crystal; symmetry; case; method; total spin moment per cell [μB]; maximum local spin moment [μB]
rhombohedral ScAl₂InO₆; R3, #146; V_Al⁰ (site 2 of 2), 40-atom supercell; DFT (PBEsol); 3; 0.311